Simulation summary

Cd$_{2}$OSe in I$\bar{4}$2d, tetragonal; Boltzmann equation in the hybrid HSE06; share of the lattice thermal conductivity that is tunnelling between modes at 300 K by the Boltzmann equation in HSE06: 2.87 %; ratio of the best direction's lattice thermal conductivity to the worst's at 300 K by the Boltzmann equation in HSE06: 1.08; lattice thermal conductivity in its worst direction at 300 K by the Boltzmann equation in HSE06: 3.98 W/(m K); mean width of the phonons, as a share of their frequency, at 300 K by the Boltzmann equation in HSE06: 1.66 %; mean lattice thermal conductivity in HSE06 at 300 K: 4.2 W/(m K)
Gd2HfO5 in Cmcm; Boltzmann equation in the hybrid HSE06; share of the lattice thermal conductivity that is tunnelling between modes at 300 K by the Boltzmann equation in HSE06: 3.47 %; mean width of the phonons, as a share of their frequency, at 300 K by the Boltzmann equation in HSE06: 1.84 %
Cs$_{3}$Hf$_{2}$KO$_{6}$ in P$\bar{1}$, triclinic; Boltzmann equation in the hybrid HSE06; share of the lattice thermal conductivity that is tunnelling between modes at 300 K by the Boltzmann equation in HSE06: 32.00 %; ratio of the best direction's lattice thermal conductivity to the worst's at 300 K by the Boltzmann equation in HSE06: 2.68; lattice thermal conductivity in its worst direction at 300 K by the Boltzmann equation in HSE06: 0.56 W/(m K); mean width of the phonons, as a share of their frequency, at 300 K by the Boltzmann equation in HSE06: 5.00 %; mean lattice thermal conductivity in HSE06 at 300 K: 0.90 W/(m K)
AgKO$_{12}$Te$_{2}$V$_{2}$ in Cm, monoclinic; Boltzmann equation in the hybrid HSE06; share of the lattice thermal conductivity that is tunnelling between modes at 300 K by the Boltzmann equation in HSE06: 34.00 %; ratio of the best direction's lattice thermal conductivity to the worst's at 300 K by the Boltzmann equation in HSE06: 1.67; lattice thermal conductivity in its worst direction at 300 K by the Boltzmann equation in HSE06: 1.22 W/(m K); mean width of the phonons, as a share of their frequency, in HSE06 at 300 K: 4.3 %; mean lattice thermal conductivity in HSE06 at 300 K: 1.57 W/(m K)
GeO$_{4}$Ti in I4$_{1}$md, tetragonal; Boltzmann equation in the hybrid HSE06; share of the lattice thermal conductivity that is tunnelling between modes at 300 K by the Boltzmann equation in HSE06: 11.30 %; ratio of the best direction's lattice thermal conductivity to the worst's at 300 K by the Boltzmann equation in HSE06: 1.05; lattice thermal conductivity in its worst direction at 300 K by the Boltzmann equation in HSE06: 8.28 W/(m K); mean width of the phonons, as a share of their frequency, at 300 K by the Boltzmann equation in HSE06: 3.53 %; mean lattice thermal conductivity in HSE06 at 300 K: 8.5 W/(m K)
FeO$_{8}$Pt$_{2}$Sb in P2, monoclinic; Boltzmann equation in the hybrid HSE06; share of the lattice thermal conductivity that is tunnelling between modes at 300 K by the Boltzmann equation in HSE06: 0.44 %; mean width of the phonons, as a share of their frequency, at 300 K by the Boltzmann equation in HSE06: 0.57 %
B$_{4}$LaW in P6/mmm, hexagonal; Boltzmann equation in the hybrid HSE06; share of the lattice thermal conductivity that is tunnelling between modes at 300 K by the Boltzmann equation in HSE06: 0.49 %; mean width of the phonons, as a share of their frequency, at 300 K by the Boltzmann equation in HSE06: 0.55 %
KZnGa3P4 in P3m1; Boltzmann equation in the hybrid HSE06; share of the lattice thermal conductivity that is tunnelling between modes at 300 K by the Boltzmann equation in HSE06: 3.03 %; mean width of the phonons, as a share of their frequency, at 300 K by the Boltzmann equation in HSE06: 1.37 %